First-principles data

r²SCAN+rVV10 predicts that the 6-cation-layer brookite TiO2(100) slab in vacuum (ε_∥ = -2% (biaxial), both faces clean, (hkl) in the 9.2 × 5.4 × 5.1 Å setting) (remark: not checked against measurements) has an in-plane σ_bulk parallel to the 5.02 Å cell edge at the same strain (σ > 0 in tension) of -5.51 GPa, an in-plane normal stress of the equally strained bulk transverse to the 5.02 Å lattice vector (positive in tension) of -6.19 GPa, a magnitude of the in-plane shear stress along the 5.02 Å cell edge in the bulk crystal at the same strain of 0.00 GPa, a σ_surf along the 5.02 Å cell vector (tension-positive convention) of -4.37 N/m, an in-plane surface stress normal to the 5.02 Å lattice vector (positive = tensile) of -0.37 N/m and a magnitude of the shear component of the surface stress along the 5.02 Å axis of 0.00 N/m.